Calculated properties

Cu3AlTe4 (P-43m), Co at the Al position, 1 in 4 by r2SCAN-L => average DOS within approximately ±0.4 eV of the Fermi level 0.519 states/eV per atom
AuAg2Sn (P4/mmm), Mg at the Ag position, 1 in 16 by r²SCAN => average DOS within approximately ±0.4 eV of the Fermi level 0.285 states/eV per atom
Au3Sn (Cmcm) by AM05 => average DOS within approximately ±0.4 eV of the Fermi level 0.394 states/eV per atom
SrMg6Ga2 (P4/mmm), neutral missing Mg atom (site 3 of 3), 36-atom cell by BEEF-vdW => average DOS within approximately ±0.4 eV of the Fermi level 0.428 states/eV per atom
ScTiIr (P31m), neutral missing Ir atom (9-fold site), 27-atom cell by HSE06 => average DOS within approximately ±0.4 eV of the Fermi level 0.718 states/eV per atom
L12 CrPt3 (Pm-3m), Si substituting for Cr, 1 in 8 by r²SCAN => average DOS within approximately ±0.4 eV of the Fermi level 1.034 states/eV per atom, spin polarisation of the electronic states near the Fermi level 47.51 %, net spin magnetisation per cell 21.85 Bohr magnetons, max. atomic spin moment m_s 3.255 Bohr magnetons
Cr3Ge (Pm-3n), Pd at the Ge position, 25% Pd by WC => average DOS within approximately ±0.4 eV of the Fermi level 0.837 states/eV per atom
CaNbSn (I4/mmm) by PBEsol => average DOS within approximately ±0.4 eV of the Fermi level 0.616 states/eV per atom, G_H 23.65 GPa, Young's modulus E in the Hill approximation 63.60 GPa, elastic constant C11 88.84 GPa, elastic constant C12 85.21 GPa, elastic constant C13 40.68 GPa
MoNi2Si3 (R3m), W substituting for Mo, 1 in 4 by HSE06 => average DOS within approximately ±0.4 eV of the Fermi level 0.279 states/eV per atom
Zr3S (I-4) by LDA => average DOS within approximately ±0.4 eV of the Fermi level 0.826 states/eV per atom
Pt3TeSSe4 (P3m1), Cl substituting for Se (site 4 of 4), 1 in 16 by HSE06+D3(BJ) (remark: doubtful: it relaxed to a cell whose proportions differ from the given one's by over 8%) => average DOS within approximately ±0.4 eV of the Fermi level 0.221 states/eV per atom
Mo3S3Br (R-3), neutral Br vacancy, 28-atom cell by HSE06 => average DOS within approximately ±0.4 eV of the Fermi level 0.411 states/eV per atom
Cu2SnTe3 (Cm), Cd at the Cu position, 1 in 10 by BEEF-vdW => average DOS within approximately ±0.4 eV of the Fermi level 0.320 states/eV per atom
Ti6PdBi (Pm-3), Sb at the Bi position, 1 in 4 by r2SCAN+SOC => average DOS within approximately ±0.4 eV of the Fermi level 1.028 states/eV per atom
L12 VIr3, As at the Ir position, 8.33% As by HSE06 => average DOS within approximately ±0.4 eV of the Fermi level 0.375 states/eV per atom, spin polarisation of the electronic states near the Fermi level 32.29 %, net spin magnetisation per cell 2.28 Bohr magnetons, max. atomic spin moment m_s 1.192 Bohr magnetons
C15 NbCr2 (Fd-3m), Cu substituting for Cr, 1 in 16 by vdW-DF-cx (remark: doubtful: the average over energy may be far from the value at the Fermi level itself, and can even change the other way) => average DOS within approximately ±0.4 eV of the Fermi level 1.055 states/eV per atom
La2Rh3PdGa4 (C222), Ge substituting for Ga (site 1 of 3), 1 in 12 by HSE06 => average DOS within approximately ±0.4 eV of the Fermi level 0.506 states/eV per atom
ZrAgCu (P-6m2) by PBEsol => average DOS within approximately ±0.4 eV of the Fermi level 0.642 states/eV per atom
LaTi2Rh2 (I4/mmm), neutral Ti-on-La antisite, 25-atom cell by HISS (remark: doubtful: a missing or small moment may come from starting with too little spin, or none) => average DOS within approximately ±0.4 eV of the Fermi level 0.755 states/eV per atom
La3Rh2In3 (P31m), neutral In self-interstitial, 24-atom cell by PBEsol => average DOS within approximately ±0.4 eV of the Fermi level 0.663 states/eV per atom
PtPbAsO6 (P312) by mTASK => average DOS within approximately ±0.4 eV of the Fermi level 0.291 states/eV per atom
W2Mo7Pt3 (Pm), neutral Pt-on-Mo antisite (site 1 of 4), 24-atom cell by PBEsol => average DOS within approximately ±0.4 eV of the Fermi level 0.771 states/eV per atom
V6MnIn (Pm-3) by r²SCAN => average DOS within approximately ±0.4 eV of the Fermi level 0.941 states/eV per atom
La8GeSe7 (I4/mmm), neutral Ge-on-Se antisite (site 1 of 3), 32-atom cell by PBEsol => average DOS within approximately ±0.4 eV of the Fermi level 0.502 states/eV per atom